Calculated properties

1. gas-phase reaction ZrCl3(NMe2) → ZrHCl3 + MeN=CH2: transition-state theory on CCSD(T)//PBE0-D3(BJ) (remark: not checked against measurements; the saddle lies below the separated products) decadic logarithm of k∞ in s⁻¹ at a temperature of 200 °C -7.7, decadic logarithm of k∞ in s⁻¹ at a temperature of 300 °C -4.0, decadic logarithm of k∞ in s⁻¹ at a temperature of 400 °C -1.4
2. CaCu4In (F-43m): DFT-r2SCAN (remark: not checked against measurements) squared free-carrier (Drude) plasma energy 26.5 eV²
3. gas-phase reaction CHF2O⁻ → HCOF⁻ + F, parent molecule: difluoromethoxy radical: ωB97M-V//ωB97X-D3(BJ) (remark: not checked against measurements) D(0 K) 5.45 eV
4. bare Mo(110), surface Mo atom (bonded to 10 Mo, and to 2 Cl of the adsorbate; 0.1 Å above the adsorbate-free surface's top heavy atom) beside the adsorbed product of the step MoCl3* → MoCl2* + Cl* (earlier: MoCl5 dissociates at its bond to Cl, then the fragment gives Cl to the face), coverage 0.89 per nm²: r²SCAN ΔSCF on r²SCAN+rVV10 geometries (remark: its lab check passed, but had no case like this; the product may have lower forms) Mo 3d5/2 core-level binding energy relative to EF (calibrated against one experimental peak) 227.84 eV, Mo 3d5/2 binding energy shift relative to the substrate peak -0.06 eV, initial-state component of the Mo 3d5/2 binding energy shift with respect to the substrate line 0.14 eV, Mo 3d5/2 final-state shift vs. the substrate line -0.20 eV
5. dissociation of MoH2F into MoH2 and F in the gas phase: CCSD(T)//ωB97X-D3(BJ) (remark: not checked against measurements) bond dissociation energy D_0 5.19 eV
6. amorphous SiO2 with 4.1 Si-CH3 per nm², Mo(CO)6 adsorbed, 1.45 nm² cell, gas at 10 Pa: transition-state theory on ωB97M-V//r²SCAN+rVV10 (remark: not checked against measurements; one patch of a glass that a learned potential made; the slab may have a lower form) log₁₀ of the equilibrium fractional surface coverage of the undissociated molecule at 250 °C, reactions excluded -8.0
7. aqueous cleavage of the Ti-N bond of Ti(NH2)3-NHTi(NH2)3 (a cluster model of a nitrogen-rich nitride of Ti) by HCl, 3 extra explicit H2O, [preassociated etchant] = 1 M, direct route, no adduct: LC-ωPBE-D3(BJ)/SMD//B3LYP-D4 (remark: this method missed its lab check; the metal has fewer neighbors than in many solids, so may react far more easily than its film; the metal may hold too few waters; ωB97M-V's barriers on metals are below measured ones; forms with a further bridge, which can be much lower, were left out) overall free-energy barrier ΔG‡ (25 °C, largest climb from the reactants or any earlier minimum) 56.2 kJ mol⁻¹, log10 of the reaction rate per bond in 1/s from the Eyring equation at 25 °C with the preassociated etchant complex at 1 M 3.0
8. gas-phase reaction cyclo[CH2CH2CH2CHCH] → cyclo[CH2CH2CHCHCH] + H: a collision-limit estimate on CCSD(T)//PBE0-D3(BJ) with Lindemann falloff (remark: not checked against measurements) log10 of the upper-bound rate coefficient in s⁻¹ (300 °C, 100 Pa N2 buffer gas) -15.3
9. 3C-SiC (F-43m), Sr on C's site: r²SCAN with HSE06 band edges (remark: not converged with the cell's size; an unsure finite-size correction) (+3/+2) CTL above the VBM 1.11 eV, (+3/+2) CTL below the CBM 1.12 eV
10. gaseous HfCp(OMe), name: (cyclopentadienyl)(methoxo)hafnium: ωB97M-V//ωB97X-D3(BJ) (remark: spin-contaminated) ground-state spin multiplicity (2S + 1) 1
11. wurtzite cadmium selenide, substitutional Cl on the Se site (Cl_{Se}): HSE06 + a hydrogenic model with r²SCAN's band mass (remark: spin-orbit coupling matters here, and is left out; this method missed its lab check) (+1/0) CTL above the VBM 1.57 eV, donor ionization energy (+1/0) 0.02 eV
12. amorphous indium gallium zinc oxide with an atomic ratio of In:Ga:Zn = 5:1:3, O atom (bonded to 2 In and 3 Zn; 2.96 Å from the defect) at an O vacancy holding one H (charge +1; as H on metal; the missing O was bonded to 3 In and 1 Zn; nearest metals In at 2.0 Å, In at 2.4 Å, In at 2.5 Å, Zn at 2.9 Å and In at 3.4 Å): DFT-r2SCAN (remark: not checked against measurements; a learned potential made the glass; the structure isn't a minimum in HSE06; without the cell's charged background, about 0.2 eV higher per unit of positive charge; with the core hole its sign may differ) initial-state O 1s core-level binding energy shift relative to the O average in the defect-free film -0.02 eV, initial-state ΔBE(O 1s) vs. the same atom without the defect 0.21 eV
13. the reaction CH3CHCHC* → CH2CHCHC* + H* on Si-terminated NbSi2(10-12): rev-vdW-DF2 (remark: this method missed its lab check) activation energy from the adsorbed reactant 1.32 eV
14. reaction Ni(EtCp)2(g) + 3 AlH3(N(CH3)3)(g) → NiAl3(s) + 2 cyclo[C(CHCH3)CHCHCHCH](g) + 3 N(CH3)3(g) + 11/2 H2(g): RPBE//rev-vdW-DF2 (remark: this method missed its lab check, putting depositions too far uphill) ΔEel for the reaction -1.14 eV, reaction Gibbs energy at 200 °C with all gaseous species at partial pressures of 1 bar -5.51 eV, reaction Gibbs energy at 300 °C with all gaseous species at partial pressures of 1 bar -6.31 eV, reaction Gibbs energy at 400 °C with all gaseous species at partial pressures of 1 bar -7.13 eV
15. P_In near the Al2O3/In-terminated InP(001) interface, 0.9 Å into the InP from interface 1, the upper cation-terminated (001) face of InP against Al2O3, at a site bonded to 3 O + 2 P: TASK (remark: one site in one model; a charge may be bound only by the small cell; the same calculation in HSE06 missed its lab check) energy of the -1/-2 transition level relative to the valence-band edge of InP 1.37 eV
16. vitreous ZrO2, reaction Zr-O + H2O → Zr-OH + H-O of one molecule with one Zr-O bond, one bond chosen as representative, 2.05 Å long, coordination 6 O at the attacked Zr and 3 Zr at the leaving O, angles to the bond at that O 99° and 125°: r²SCAN+rVV10 (remark: this method missed its lab check on reaction energies; a learned potential made the glass; other bonds change too; the search is unsure in glasses with a metal; the attacked bond doesn't fully break) ΔGr (T = 25 °C, pi = 1 bar for every gas) 0.50 eV, ΔGr (T = 400 °C, pi = 1 bar for every gas) 1.18 eV, ΔGr (T = 900 °C, pi = 1 bar for every gas) 2.05 eV
17. AlN(0001) surface with three quarters of its outermost Al atoms capped by NH2 and the remainder by NH3, etch step *Al + *NH2 + HF(g) + HF(g) → *Al-F + HF(g) + NH3(g) (HF turning NH2 into NH3, with a second HF as the proton's relay), lateral cell size: 1.00 nm²: rev-vdW-DF2//r²SCAN+rVV10 (remark: not checked against measurements; the polar slab has an unscreened field) co-adsorption energy of the two reactant molecules (negative if bound) -0.52 eV, net energy change from isolated reactants to isolated products -1.66 eV, reaction energy from separated reactants to adsorbed products -0.42 eV
18. 2×1-reconstructed Si(001) with unrebonded SB steps, otherwise H-terminated, reaction Cl* + H* → HCl(g) (recombinative desorption) at two neighbouring atoms of a step's edge (Si-Cl and Si-H), 4.73 nm² simulation cell: rev-vdW-DF2//r²SCAN+rVV10 (remark: not checked against measurements; its electronic state is in doubt) reaction energy to the separated products 3.07 eV
19. interstitial hydrogen near the interface of a pseudomorphic Si0.75Ge0.25 layer on Si(001), 8.3 Å into the Si0.75Ge0.25 from interface 1, bonded to 2 Si at charge +1, bonded to 1 Si at charge -1, Fermi level at the VBM of Si0.75Ge0.25, against H2 molecules: DFT-HSE06 (remark: one site in one model; not checked against measurements) defect formation energy in charge state +1 1.10 eV, defect formation energy in charge state 0 1.81 eV, defect formation energy in charge state -1 2.02 eV
20. an isolated pair of neutral Ne and Cd atoms, lowest electronic state found, relative to the separate atoms: scalar-relativistic CCSD(T) (remark: not checked against measurements) potential energy of interaction with the atoms 0.5 Å apart 955.9 eV, potential energy of interaction with the atoms 0.6 Å apart 538.5 eV, potential energy of interaction with the atoms 0.7 Å apart 321.8 eV, potential energy of interaction with the atoms 0.8 Å apart 201.3 eV, potential energy of interaction with the atoms 0.9 Å apart 130.7 eV, potential energy of interaction with the atoms 1 Å apart 86.59 eV
21. the gas-phase dissociative ionization e⁻ + SiH3CH2SiH2Me → SiH2Me + CH2SiH3⁺ (rearranged) + 2 e⁻, parent molecule: 1,3-disilabutane: PBE0-D3(BJ)//ωB97X-D3(BJ) (remark: not checked against measurements) Eth (thermochemical, 0 K) 10.64 eV
22. single Sb atom on freestanding pristine monolayer InSe: HSE06+rVV10 on r²SCAN+rVV10 geometries (remark: the same calculation in r2SCAN+rVV10 missed its lab check) binding strength at the deepest site, measured from the isolated atom (positive if bound) 0.29 eV, relative energy of the permeation transition state (reference: isolated atom) 0.72 eV
23. amorphous indium-gallium oxide (3:1 In:Ga), O atom (bonded to 1 In and 2 Ga; 2.29 Å from the defect) at interstitial H (charge -1; as H on metal; nearest metals In at 1.8 Å, In at 1.9 Å, Ga at 2.8 Å, Ga at 3.0 Å and Ga at 3.7 Å): DFT-r2SCAN (remark: not checked against measurements; a learned potential made the glass; usually not the lowest form at this charge; without the cell's charged background, about 0.2 eV higher per unit of positive charge; with the core hole its sign may differ) initial-state O 1s core-level binding energy shift relative to the O average in the defect-free film -0.75 eV, initial-state ΔBE(O 1s) vs. the same atom without the defect -0.10 eV
24. amorphous In-Ga-Zn oxide (In:Ga:Zn = 10:1:1), O atom (neighbours Zn at 2.04 Å (which has 5 O), In at 2.08 Å (5 O), In at 2.09 Å (6 O)), defect-free, quenched sample 3, rearranged to a lower form, 1 eV broadening, energy scale calibrated to ZnO's measured peak: r²SCAN with a full core hole (remark: not checked against measurements; a learned potential made the glass) absolute height of the 1st of 3 peaks in the oxygen K-edge absorption spectrum 0.67 Mb, X-ray absorption cross-section σ at the 2nd of 3 O K-edge peaks 0.78 Mb, σ_abs at the 3rd of 3 O K-edge peaks 0.73 Mb